## a-GaZnO (Ga:Zn = 1:2), Zn atom (bonded to 3 O and 1 H; to 4 O without the defect; 1.75 Å from the defect) at interstitial H (charge -1; as H on metal; nearest metals Zn at 1.6 Å, Zn at 1.8 Å, Ga at 3.2 Å, Ga at 3.4 Å and Zn at 3.5 Å)
r2SCAN results
remark: not checked against measurements; a learned potential made the glass; usually not the lowest form at this charge; includes a lasting rearrangement of the glass; without the cell's charged background, about 0.2 eV higher per unit of positive charge; with the core hole its sign may differ
initial-state Zn 1s core-level binding energy shift relative to the Zn average in the defect-free film: 0.38 eV
Zn 1s BE shift (initial state only, same atom, defective minus pristine): 0.13 eV